First-principles data

Compound	Symmetry	Case	Functional	Remark	Result	lab value
inverse perovskite Ti₃InN	-	+2.25% uniaxial deformation along [110], cell otherwise fixed	DFT-PBEsol	-	average nearest-neighbor distance 2.257 Å; minimum first-shell distance around N 2.075 Å; longest N bond length in the first coordination shell 2.099 Å	-
Zn₃STe₂	No. 8	under biaxial strain of +3% in the (010) plane, other dimensions fixed	DFT-PBE	doubtful	strain-induced change in total energy 14.95 meV/atom	-
ordered HgS₀.₂₅Se₀.₅Te₀.₂₅	No. 156	-	MACE-MPA-0 (machine-learned potential)	-	formation energy per atom -0.17 eV per atom	-
Ta₂VTiSi₄	No. 25	-	PET-OMAD-S (machine-learned potential)	without LO-TO splitting	top zone-centre optical mode 433 cm⁻¹	-
ordered Hf₀.₅Ti₀.₅Si	No. 11	+2% uniaxial deformation along [010], cell otherwise fixed	PET-OMat-S (machine-learned potential)	-	strain-induced change in total energy 4.756 meV/atom; longitudinal stress in uniaxial tension (+) or compression (−) 4.548 GPa	-
3C-GaP	-	under uniaxial strain of -2% in the [110] direction	DFT (LDA)	-	electron band mass 0.29 m0	GaP (F-43m): electron mass 0.25 m_e (n-type, cyclotron mass, B along [100], pulsed-field cyclotron resonance)
CSi₇	No. 215	-	r2SCAN+rVV10	doubtful	average DOS within approximately ±0.2 eV of the Fermi level 0.030 states/eV per atom	-
HfTaMoC₃	No. 12	-	DFT-PBE	-	average DOS within approximately ±0.4 eV of the Fermi level 0.389 states/eV per atom; total energy with respect to the Imm2-ordered phase -5.363 meV/atom	-